Computed values

Task: estimate the r²SCAN+rVV10 result for an O atom (bonded to H and C, and to Zr of the surface; donating an H bond to O) of intact adsorbed CF3COOH on bare monoclinic ZrO2(-111) (coverage 0.75 per nm²) (remark: at best metastable, as a reacted form is lower; a bond of the surface opens).
Answer: bond distance R(O–H) 0.99 angstrom, bond distance R(O–C) 1.47 angstrom, adsorbate–substrate bond distance d(O–Zr) 2.28 angstrom, H···O distance of the donated hydrogen bond 1.88 angstrom and height above the topmost non-hydrogen atom of the adsorbate-free surface 0.7 angstrom

Q: What does r²SCAN+rVV10 give for a surface O atom (bonded to H and Zn, and to Ta of the adsorbate; donating an H bond to O; 0.4 Å above the adsorbate-free surface's top heavy atom) beside the adsorbed product of the step O-H* + Ta(NMe2)5 → O-Ta(NMe2)4* + HNMe2 on hydroxyl-terminated wurtzite ZnO(0001) with bridging OH at a surface density of 5.6 nm⁻² (coverage 0.92 per nm²) (remark: the slab has an unscreened polarization field; the product may have lower forms)?
A: The bond distance R(O–H) is 0.97 angstrom, the bond distance R(O–Zn) is 1.98 angstrom, the surface–adsorbate O–Ta bond length is 2.13 angstrom and the H···O distance of the donated hydrogen bond is 1.87 angstrom.